Calculated properties

DFT-PBEsol gives neutral Vac$_\text{Sc}$ (14-fold site) in Sc$_5$Sn$_2$Sb (I4/mcm) (32-atom supercell, referenced to the pure elements) an E$_{form}$ of 1.73 eV.
DFT-PBEsol gives neutral Ga$_\text{Ir}$ in La$_2$Ir$_3$Ga (R$\bar{3}$m) (24-atom supercell, referenced to the pure elements) an E$_{form}$ of 0.38 eV.
MS1 predicts that a neutral K vacancy in RbKPb2As2 (P3m1) (24-atom cell, from the pure elements) has an E$_{form}$ of 1.82 eV.
r²SCAN+D3(BJ)-ATM gives a neutral Y-on-Sc antisite (site 1 of 3) in YScN2 (C2) (36-atom cell, from the pure elements) an E$_{form}$ of 0.48 eV.
MACE-MPA-0 (machine-learned potential) predicts that neutral Vac$_\text{Ga}$ in silver gallium telluride (R3m) (28-atom supercell, referenced to the pure elements) has an E$_{form}$ of 0.85 eV.
DFT-PBEsol predicts that neutral Vac$_\text{Br}$ (4-fold site) in CsSn$_2$Br$_5$ (Fmmm) (32-atom supercell, referenced to the pure elements) has an E$_{form}$ of 3.03 eV.
DFT-HSE06 gives a neutral In vacancy in Ta2NbIn2S6 (C2) (33-atom cell, from the pure elements) (remark: doubtful: it includes the strain energy of another functional's geometry) an E$_{form}$ of -0.04 eV.
DFT-PBEsol predicts that neutral Vac$_\text{Pd}$ (site 4 of 4) in HfZrTiPd$_4$As$_4$ (P1) (33-atom supercell, referenced to the pure elements) has an E$_{form}$ of 1.16 eV.
DFT-PBEsol predicts that neutral Vac$_\text{Au}$ (site 5 of 7) in MnAu$_{14}$Ge (Amm2) (32-atom supercell, referenced to the pure elements) has an E$_{form}$ of 0.55 eV.
rev-vdW-DF2 predicts that a neutral F vacancy (site 2 of 2) in CsPd2F5 (C2/c) (32-atom cell, from the pure elements) (remark: doubtful: it includes the strain energy of another functional's geometry) has an E$_{form}$ of 2.57 eV.
DFT-r2SCAN predicts that neutral Vac$_\text{Al}$ in BaLaAl$_2$Ge$_2$ (P$\bar{3}$m1) (54-atom supercell, referenced to the pure elements) has an E$_{form}$ of 0.60 eV.
DFT-PBEsol predicts that neutral Vac$_\text{Cu}$ (12-fold site) in Cu$_2$Si (P$\bar{6}$2m) (Si-rich limit, 27-atom supercell) has an E$_{form}$ of 0.24 eV.